DFT results

## metal-insulator-metal stack of monoclinic (010) HfO₂ with (001) TiN electrodes and an additional oxygen dose of 7.5 × 10¹⁴ atoms/cm², model's 44 Hf atoms bonded to seven O in the monoclinic HfO2(010) in a stack
PBEsol on r2SCAN geometries results
remark: atoms' shifts narrowly missed their lab check; one small model of the interface; the shift's zero is unsure by a few tenths of an eV; the frozen core made Hf's shifts 21% too large in test molecules
average initial-state Hf 4f XPS shift from the mean binding energy in the monoclinic HfO₂(010) region 3–5.5 Å away from the metal: 0.09 eV
lowest value of the initial-state contribution to the Hf 4f binding energy shift, measured from the mean line in monoclinic HfO₂(010) at a distance of 3 to 5.5 Å from the metal: -0.33 eV
highest Hf 4f binding-energy shift in the initial-state approximation, referenced to the average 3–5.5 Å from the metal in monoclinic HfO₂(010): 0.21 eV

## monoclinic HfO2(010) between W(110) electrodes with 5.6 more O per nm², model's 50 Hf atoms bonded to seven O in the monoclinic HfO2(010) in a stack
PBEsol on r2SCAN geometries results
remark: atoms' shifts narrowly missed their lab check; one small model of the interface; the shift's zero is unsure by a few tenths of an eV; the frozen core made Hf's shifts 21% too large in test molecules
average initial-state Hf 4f XPS shift from the mean binding energy in the monoclinic HfO₂(010) region 3–5.5 Å away from the metal: 0.03 eV
lowest value of the initial-state contribution to the Hf 4f binding energy shift, measured from the mean line in monoclinic HfO₂(010) at a distance of 3 to 5.5 Å from the metal: -0.46 eV
highest Hf 4f binding-energy shift in the initial-state approximation, referenced to the average 3–5.5 Å from the metal in monoclinic HfO₂(010): 0.36 eV

## amorphous HfO2 between Ti3AlC(001) electrodes, model's 3 Hf atoms bonded to five O in the amorphous HfO2 in a stack
PBEsol on r2SCAN geometries results
remark: atoms' shifts narrowly missed their lab check; one small model of the interface; the stack's own moments are left out; the shift's zero is unsure by a few tenths of an eV; the frozen core made Hf's shifts 21% too large in test molecules
average initial-state contribution to the Hf 4f binding-energy shift, measured from the mean line 3 to 5.5 Å into the amorphous HfO₂ from the metal: -0.02 eV
minimum Hf 4f initial-state CLS with respect to the average line position 3–5.5 Å from the metal in a-HfO₂: -0.14 eV
maximum initial-state Hf 4f binding energy minus the mean value in the amorphous HfO₂ layer 3–5.5 Å from the metal: 0.14 eV

## amorphous HfO₂ layer contacted on both sides by Ru(0001), model's 9 Hf atoms bonded to six O in the amorphous HfO2 in a stack
PBEsol on r2SCAN geometries results
remark: atoms' shifts narrowly missed their lab check; one small model of the interface; the stack has a lower, rebuilt form; the shift's zero is unsure by a few tenths of an eV; the frozen core made Hf's shifts 21% too large in test molecules
average initial-state contribution to the Hf 4f binding-energy shift, measured from the mean line 3 to 5.5 Å into the amorphous HfO₂ from the metal: -0.05 eV
minimum Hf 4f initial-state CLS with respect to the average line position 3–5.5 Å from the metal in a-HfO₂: -0.42 eV
maximum initial-state Hf 4f binding energy minus the mean value in the amorphous HfO₂ layer 3–5.5 Å from the metal: 0.21 eV

## amorphous HfO2 between TaN(001) electrodes with 4.8 more O per nm², model's 2 Hf atoms bonded to five O in the amorphous HfO2 in a stack
PBEsol on r2SCAN geometries results
remark: atoms' shifts narrowly missed their lab check; one small model of the interface; the stack has a lower, rebuilt form; the shift's zero is unsure by a few tenths of an eV; the frozen core made Hf's shifts 21% too large in test molecules
average initial-state contribution to the Hf 4f binding-energy shift, measured from the mean line 3 to 5.5 Å into the amorphous HfO₂ from the metal: 0.23 eV
minimum Hf 4f initial-state CLS with respect to the average line position 3–5.5 Å from the metal in a-HfO₂: 0.21 eV
maximum initial-state Hf 4f binding energy minus the mean value in the amorphous HfO₂ layer 3–5.5 Å from the metal: 0.25 eV